Task: estimate the DFT (PBEsol) result for a germanium-on-gallium substitution in CaPtPdGa2 (I-4m2) (1 in 10).
Answer: N(E) within ~0.4 eV of E_F 0.438 states/eV per atom

Task: estimate the HSE06@PBE result for a (100)-oriented surface of ordered PbS0.5Se0.25Te0.25 (C2/m) (7.0 Å film).
Answer: computed band gap 0.97 eV

Task: estimate the hybrid DFT (HSE06) result for a (001)-oriented surface of Pb2O3 (P21/c) (14.4 Å film).
Answer: computed lowest direct bandgap 2.189 eV

Task: estimate the DFT (LDA) result for Sr3Pd3GaSn2 (Amm2) (remark: doubtful).
Answer: N(E) within ~0.4 eV of E_F 0.481 states/eV per atom

Q: What does MS-B86bl give for a (111)-oriented surface of VCr (Fd-3m) (6.6 Å film)?
A: The computed band gap is 0.00 eV.

Q: What does DFT (r2SCAN) give for a cerium-on-tungsten substitution in monoclinic NiWO4 (1 in 4) (remark: not the ground state; doubtful: it includes the strain energy of another functional's geometry)?
A: The substitution energy is -0.01 eV.

Task: estimate the DFT (r2SCAN) result for a (001) film of Ta4Au (about 11 Å thick ({110} on the underlying cubic axes), with Mo for the outermost Ta).
Answer: E_vac − E_F 4.44 eV

Q: What does DFT (PBEsol) give for NbVO5 (Pmn21)?
A: The computed band gap is 1.79 eV.

Task: estimate the hybrid DFT (HSE06) result for a (001)-oriented surface of TaCo2B4 (Immm) (6.2 Å film) (remark: doubtful: it includes the strain energy of another functional's geometry).
Answer: surface energy 3.10 J m-2

Q: What does DFT (r2SCAN) give for a carbon-on-nitrogen substitution (site 3 of 3) in B3N2P (C222) (1 in 8)?
A: The substitution energy is 2.22 eV.

Task: estimate the r2SCAN+D3(BJ)-ATM result for a neutral O vacancy (3-fold site) in BaCaRu2O8 (R-3) (36-atom cell).
Answer: net magnetic moment of the simulation cell (spin only) 12 μB and highest spin magnetic moment among all atomic sites 1.000 μB

Task: estimate the DFT (PBEsol) result for K2SBr6 (Fm-3m).
Answer: E_form -0.96 eV atom⁻¹